DFT results

[G0W0 with spin-orbit coupling] lanthanum hafnium oxide pyrochlore: calculated E_gap = 6.4 eV; vs experimental value: La2Hf2O7 (pyrochlore, Fd-3m): optical gap = 5.55 eV (film, indirect, annealed at 950 C, transmittance Tauc plot)
[r²SCAN+U] VMnSbO6 (Pbcn): ρ_calc = 5.41 g/cm³, energy above the lowest-energy combination of other phases = -12 meV atom⁻¹